Simulation summary

compound; space group; system; method; remark; lattice thermal conductivity reduction at room temperature [%]; increase in inverse thermal conductivity at room temperature [m K/kW]
α-Ga2O3; R-3c; C on O's site, charge -1, 1 unpaired electron, no free-carrier scattering, 1e20 defects/cm³, averaged over directions; r²SCAN + T-matrix and Boltzmann transport; "this method missed its lab check on dopants that give free carriers; the defect's scattering is probably a little low; leaves out scattering by the defect's spin or reorientation; the change in the bonds probably reaches beyond the atoms calculated"; 5.5; 3.6
cubic zinc telluride; -; Al on the Zn site (AlZn), charge state +1, free-carrier scattering neglected, defect concentration 1 × 10²⁰ cm⁻³; PBEsol (partly with r²SCAN force constants) + T-matrix and Boltzmann transport; "the same calculation in r2SCAN missed its lab check on dopants that give free carriers; the defect's scattering is probably a little low"; 9.5; 4.9
zincblende gallium monoarsenide; F-43m, #216; Hf on the Ga site (HfGa), 1 × 10²⁰ cm⁻³ neutral defects, each with 1 unpaired spin; r²SCAN + T-matrix and Boltzmann transport; "this method missed its lab check; leaves out scattering by the defect's spin or reorientation; the force constants are rough; sensitive to a small gap between the defect's levels"; 50; 23
3C-carborundum; F-43m, #216; W on the Si site (WSi), 1×10^20 uncharged defects per cm³, each with 2 unpaired electrons; PBEsol (partly with r²SCAN force constants) + T-matrix and Boltzmann transport; "the same calculation in r2SCAN missed its lab check; leaves out scattering by the defect's spin or reorientation; from a small supercell, whose images affect the defect strongly; the force constants are rough; sensitive to a small gap between the defect's levels"; 66; 4.1
wurtzite ZnO; P63mc; Ru on Zn's site, charge +2, no free-carrier scattering, 1e20 defects/cm³, averaged over directions; r²SCAN + T-matrix and Boltzmann transport; "this method missed its lab check on dopants that give free carriers; the defect's scattering is probably a little low"; 44; 16
zincblende indium monophosphide; F-43m, #216; Cl on the P site (ClP), charge state 0, off-center Cl resembling a vacancy-interstitial pair, defect density 1e20 cm⁻³; HSE06 (partly with r²SCAN force constants) + T-matrix and Boltzmann transport; "the same calculation in r2SCAN missed its lab check; rough, as an atom is too loosely held to be harmonic"; 80; 57
bixbyite diindium trioxide; Ia-3, #206; Se on the O site (SeO), 1E20 defects/cm3 of charge +4, Se shifted off its lattice site (interstitial-like, adjacent vacancy), phonon scattering by carriers not included; r²SCAN + T-matrix and Boltzmann transport; "this method missed its lab check on dopants that give free carriers; the defect's scattering is probably a little low"; 44; 59
B3 aluminium antimonide; -; Ti on the Al site (TiAl), 1 × 10^20 defects per cm^3, each with charge -1 and 2 unpaired electrons, no phonon scattering by free carriers; PBEsol (partly with r²SCAN force constants) + T-matrix and Boltzmann transport; "the same calculation in r2SCAN missed its lab check on dopants that give free carriers; the defect's scattering is probably a little low; leaves out scattering by the defect's spin or reorientation"; 47; 21
C; Fd-3m; interstitial Ar, neutral, 1e20 defects/cm³; PBEsol (partly with r²SCAN force constants) + T-matrix and Boltzmann transport; "the same calculation in r2SCAN missed its lab check; from a small supercell, whose images affect the defect strongly"; 74; 1.2
corundum (aluminum(III) oxide); -; vanadium on the Al site, neutral defect with 2 unpaired electrons, concentration 1 × 10²⁰ cm⁻³, directionally averaged; r²SCAN + T-matrix and Boltzmann transport; "this method missed its lab check; leaves out scattering by the defect's spin or reorientation"; 8.9; 2.5
wurtzite indium mononitride; -; B on the In site (BIn), charge +1, 1 unpaired electron, B relaxed off-site, free carriers not scattering phonons, 1e20 cm⁻³ defects, average over directions; HSE06 (partly with r²SCAN force constants) + T-matrix and Boltzmann transport; "the same calculation in r2SCAN missed its lab check on dopants that give free carriers; the defect's scattering is probably a little low; leaves out scattering by the defect's spin or reorientation; from a small supercell, whose images affect the defect strongly"; 62; 12
zincblende GeSi; F-43m, #216; Mg on the Si site (MgSi), ordered host lattice, charge-neutral defect with 2 unpaired electron spins, N_defect = 1 x 10^20 cm^-3; r²SCAN + T-matrix and Boltzmann transport; "this method missed its lab check; leaves out scattering by the defect's spin or reorientation; the change in the bonds probably reaches beyond the atoms calculated; rough, as its electronic state depends on the k-points; the real, disordered material conducts heat much less well; sensitive to a small gap between the defect's levels"; 67; 16
cubic aluminum monophosphide; -; Mg in an interstitial position (Mg_i), charge state +2, free-carrier scattering neglected, defect concentration 1 × 10²⁰ cm⁻³; PBEsol (partly with r²SCAN force constants) + T-matrix and Boltzmann transport; "the same calculation in r2SCAN missed its lab check on dopants that give free carriers; the defect's scattering is probably a little low"; 35; 6.4
diamond cubic elemental silicon; -; substitutional Rh dopant (RhSi), 1 × 10²⁰ cm⁻³ neutral defects, each with 1 unpaired spin; r²SCAN + T-matrix and Boltzmann transport; "this method missed its lab check; leaves out scattering by the defect's spin or reorientation; rough, as its electronic state depends on the k-points"; 71; 15
IGZO; R3m, #160; Br on the O site (BrO), 1 × 10²⁰ cm⁻³ defects of charge +1 on oxygen sites surrounded by 1 Ga and 3 Zn, ordered structural model, phonon scattering by carriers ignored, mean over crystal directions; r²SCAN + T-matrix and Boltzmann transport; "this method missed its lab check on dopants that give free carriers; the defect's scattering is probably a little low; the real, disordered material conducts heat much less well; probably a little high, from the phonon mesh"; 23; 13
zinc-blende ZnSe; F-43m; vacancy on Zn's site, charge -2, no free-carrier scattering, 1e20 defects/cm³; PBEsol (partly with r²SCAN force constants) + T-matrix and Boltzmann transport; "the same calculation in r2SCAN missed its lab check on dopants that give free carriers; the defect's scattering is probably a little low; a lower structure may have been missed; this charge state may not be the stable one"; 40; 36